Computed values

DFT (PBEsol) run on Rh2In2Sn (space group P-3m1) finished: formation energy = -0.4 eV atom⁻¹
r2SCAN meta-GGA run on Cd5Mg2Te7 (space group R3m), -1.6% [0001] uniaxial strain finished: directionally averaged hole effective mass (harmonic mean) = 0.293 m0, strain-induced change in total energy = 1.491 meV/atom, uniaxial stress (+ tensile, − compressive) = -0.791 GPa
DFT (PBEsol) run on Ga4Al2N3AsP2 (space group R3) finished: D(E) averaged from about 0.4 eV below to about 0.4 eV above EF = 0.091 states/eV per atom
HSE06 hybrid DFT run on monoclinic Ba2BiTaO6, biaxially strained by -1.5% in the (010) plane (remark: doubtful) finished: effective mass of electrons = 0.48 m0
SevenNet-0 (machine-learned potential) run on Pb6Hg2TeSSe6 (space group I4mm) finished: cell volume per atom = 29 Å^3/atom
DFT (PBEsol) run on ordered KTe0.75Se0.25 (space group Pm) finished: longitudinal wave velocity of the polycrystalline aggregate = 2.805 km s⁻¹, isotropic aggregate VS = 1.610 km s⁻¹, θD from elastic constants = 166.9 K
HSE06 hybrid DFT run on Cs2NiIClBr2 (space group Pm) finished: theoretical band-gap energy = 2.8 eV
HSE06 hybrid DFT run on HfSi4C4Sn (space group Cm), +3% biaxial strain in the (001) plane, other dimensions held finished: theoretical band-gap energy = 0.0 eV